calcite LuBO3 / PBE0, of the electrons alone, at long wavelengths / optical anisotropy Δn 0.076 / refractive index (RI) 1.763
Li2I3 (C2/m) / r2SCAN, of the electrons alone, at long wavelengths / optical anisotropy Δn 0.622 / refractive index (RI) 2.119
Li2Ti3Pd2AuIn3 (I-4m2) / HSEsol, of the electrons alone, at long wavelengths / optical anisotropy Δn 0.026 / refractive index (RI) 4.681